DFT results

## zirconium silicide (Zr₂Si) (space group R3̄m, No. 166)
r2SCAN+rVV10 results
calculated band-gap energy: 0.00 eV
measured: Zr2Si (tetragonal, I4/mcm): band gap = 0 eV (metallic, no gap)

## cubic perovskite MnTlF₃, uniaxial strain ε = +1.5% along [001]
r2SCAN results
crystallographic density D_x: 6.900 g cm⁻³
mean NN distance: 2.288 angstrom
shortest Tl nearest-neighbour distance: 2.978 angstrom
largest Tl–ligand distance in the first coordination shell: 3.007 angstrom
average transverse strain: -0.431 %
measured: unstrained MnTlF3 (cubic perovskite, Pm-3m): density = 6.79 g/cm³

## alpha-Bi
PBEsol results
electronic DOS in a window of about ±0.4 eV centered on the Fermi energy: 0.184 states/eV per atom

## ordered CuIn₀.₅Al₀.₅O₂ (space group C2/m, No. 12)
PBEsol results
enthalpy of formation: -1.62 eV/atom

## ordered Sn₀.₃₁₂₅Ge₀.₃₁₂₅Si₀.₃₇₅ (space group Cm, No. 8)
PET-OMat-S (machine-learned potential) results
bulk elastic modulus: 54 GPa

## rock-salt ScS (space group Fm-3m), +3% biaxial strain in the (111) plane
PBE results
remark: without LO-TO splitting
highest-frequency Γ mode without LO–TO splitting: 286 1/cm

## ordered InTe₀.₅Se₀.₅, two-dimensional structure
PBEsol results
remark: doubtful
ionisation energy: 5.33 eV

## hafnium niobium nitride (Hf₃NbN₄) (space group C2/c, No. 15)
PET-MAD-S 1.6 (machine-learned potential) results
average volume per atom: 11.5 A^3/atom

## hexagonal close-packed Pd
PBEsol results
bulk elastic modulus: 202 GPa
measured: Pd (Fm-3m): bulk modulus = 180.8 GPa (300 K)

## Lu2Sn2O7 (space group Fd-3m)
HSE06 results
calculated minimum direct band gap: 4.368 eV

## tetragonal AgI (space group P4/nmm), +3% biaxial strain in the (001) plane, other dimensions held
PBE+D3 results
E(ε) − E(0): 6.040 meV/atom
average of the two in-plane principal stresses (tension taken as positive): 0.914 GPa

## HgPtSeTe (space group P4/mmm, No. 123)
PET-OMAD-S (machine-learned potential) results
remark: without LO-TO splitting
highest-frequency Γ mode without LO–TO splitting: 180 1/cm